formula, symmetry, system, theory, remark, result
hexagonal La2O3, P-3m1, "Zn interstitial (Zn_i), in the lowest form on its migration path", PBEsol, not checked against measurements, relaxation volume (charge 0) 10.3 Å³
RhAl, Pm-3m, "V_Rh at the (110) APB, with a shift of 1/2[1-11], after sliding sideways from the ideal structure", r2SCAN, -, relaxation volume (far from the fault) -4.3 Å³
Al3Ti, I4/mmm, "Al vacancy, site of multiplicity 2 and symmetry 4/mmm, D022 structure", r2SCAN, -, relaxation volume (108-site supercell) -1.8 Å³
quartz (SiO2), P3_221, "Au interstitial (Au_i), in its lowest form at each charge", HSE06, a doubtful state; not checked against measurements, "relaxation volume (charge -1, Fermi level at the valence band top) 50.5 Å³; relaxation volume (charge -1, Fermi level at the conduction band bottom) 33.6 Å³; slope of the formation energy with tensile biaxial strain in the (001) plane (charge -1, Fermi level at the valence band top) -258 meV/%; slope of the formation energy with tensile strain under uniaxial stress along [100] (charge -1, Fermi level at the valence band top, minimum over orientations) -131 meV/%; slope of the formation energy with tensile strain under uniaxial stress along [100] (charge -1, Fermi level at the valence band top, maximum over orientations) -117 meV/%"
Ni, -, "H interstitial (H_i), in the lowest form on its migration path", PBEsol, the same calculation in RPBE missed its lab check, relaxation volume 2.2 Å³
Ru, -, W on a lattice site (W_Ru), PBEsol, this method missed its lab check, relaxation volume 2.3 Å³; slope of the formation energy with tensile biaxial strain in the (001) plane -62 meV/%; slope of the formation energy with tensile strain under uniaxial stress along [100] -23 meV/%
zinc-blende SiC, -, "C-site vacancy (V_C), in its lowest form at each charge", r2SCAN, not checked against measurements, "relaxation volume (charge +2, Fermi level at the valence band top) -0.1 Å³; relaxation volume (charge +2, Fermi level at the conduction band bottom) -1.0 Å³; slope of the formation energy with tensile biaxial strain in the (001) plane (charge +2, Fermi level at the valence band top) 1 meV/%; slope of the formation energy with tensile strain under uniaxial stress along [110] (charge +2, Fermi level at the valence band top) 1 meV/%"
Si, -, "vacancy (V_Si), in its lowest form at each charge", r2SCAN, the spin is unsure, "relaxation volume (charge -1, Fermi level at the valence band top) -20.5 Å³; relaxation volume (charge -1, Fermi level at the conduction band bottom) -17.7 Å³; slope of the formation energy with tensile biaxial strain in the (001) plane (charge -1, Fermi level at the valence band top, minimum over orientations) 77 meV/%; slope of the formation energy with tensile biaxial strain in the (001) plane (charge -1, Fermi level at the valence band top, maximum over orientations) 316 meV/%; slope of the formation energy with tensile strain under uniaxial stress along [110] (charge -1, Fermi level at the valence band top, minimum over orientations) 36 meV/%; slope of the formation energy with tensile strain under uniaxial stress along [110] (charge -1, Fermi level at the valence band top, maximum over orientations) 224 meV/%"
B2 RuAl, Pm-3m, Sn replacing Ru (Sn_Ru), PBEsol, not checked against measurements, relaxation volume 8.4 Å³; slope of the formation energy with tensile biaxial strain in the (001) plane -121 meV/%; slope of the formation energy with tensile strain under uniaxial stress along [100] -41 meV/%
cubic BAs, F-43m, "Si on B's site, in its lowest form at each charge", DD-r2SCAN, not checked against measurements, "relaxation volume (charge +1, Fermi level at the valence band top) 14.0 Å³; relaxation volume (charge +1, Fermi level at the conduction band bottom) 13.0 Å³; slope of the formation energy with tensile biaxial strain in the (001) plane (charge +1, Fermi level at the valence band top) -195 meV/%; slope of the formation energy with tensile strain under uniaxial stress along [110] (charge +1, Fermi level at the valence band top) -96 meV/%"
monoclinic ZrO2, P21/c, "interstitial In, in the lowest form on its migration path", r2SCAN, a rival form or path lies close; not checked against measurements, "relaxation volume (charge +3, Fermi level at the valence band top) 14.7 Å³; relaxation volume (charge +3, Fermi level at the conduction band bottom) 15.1 Å³"
InGaZnO4, P2/m, "W replacing Ga (W_Ga), with its cations ordered, in its lowest form at each charge", DD-r2SCAN, not checked against measurements, "relaxation volume (charge +1, Fermi level at the valence band top) 8.6 Å³; relaxation volume (charge +1, Fermi level at the conduction band bottom) 12.3 Å³"